DFT results

| formula | space group | functional | remark | energy of mixing from CaF2 and CaCl2 in the Pnma structure [meV/atom] |
|---|---|---|---|---|
| Ca2Cl3F | Pmn2_1, orthorhombic | WC | doubtful: the cell and its end members may not have kept one structure | 38.45 |
| Ca4Cl5F3 | Pm, monoclinic | PET-MAD-S 1.6 (machine-learned potential) | doubtful: the cell and its end members may not have kept one structure | 35.33 |